DFT results

compound  space group  system  theory  remark  highest phonon wavenumber at q = 0 (without LO–TO splitting) [1/cm]
Ti2W  I4/mmm, No. 139  -  EAM (force field)  without LO-TO splitting  277
NaCeS2  R-3m  on the lattice of NaCeSe2  LDA  without LO-TO splitting  227
GePb2Si2C4Sn  P1  -0.5% uniaxial strain along [001]  PBEsol  without LO-TO splitting  736
Zr2InN MAX phase  -  biaxially strained by -1.5% in the (0001) plane  PBEsol  without LO-TO splitting  545
BaAgBi  P63/mmc, No. 194  -  r²SCAN  without LO-TO splitting  122
ZrTaW2Ge2  P4mm, No. 99  in the ZrTaV2Ge2 lattice  r²SCAN  without LO-TO splitting  299
Mo2Cr3Fe  R-3m, No. 166  at 4 GPa  r²SCAN  without LO-TO splitting  392
Ba4SbBiO  I4mm  -  PBEsol  without LO-TO splitting  242